{"compound": "AlAs3GaIn2P", "space_group": "Cm", "method": "r²SCAN", "electron effective mass [m_e]": 0.08}
{"compound": "Zn2GaPN4", "space_group": "I-4", "method": "LDA", "electron effective mass [m_e]": 0.31}
{"compound": "Li2BaCaP2", "space_group": "P-3m1", "method": "SCAN+rVV10", "electron effective mass [m_e]": 0.49}
{"compound": "AlGa2S3", "space_group": "Cm", "method": "r2SCAN+D3(BJ)", "remark": "doubtful", "electron effective mass [m_e]": 0.37}
{"compound": "MgPbSe3Sn", "space_group": "P3m1", "method": "r²SCAN", "electron effective mass [m_e]": 0.26}
{"compound": "Al4InP2Sb3", "space_group": "Cm", "method": "r²SCAN", "remark": "doubtful", "electron effective mass [m_e]": 0.35}
{"compound": "AlGeTe3", "space_group": "P-31m", "system": "atomically thin sheet, N = 2 layers", "method": "r²SCAN", "electron effective mass [m_e]": 0.23}
{"compound": "AlO3Y", "space_group": "Imma", "method": "mBJ", "electron effective mass [m_e]": 0.89}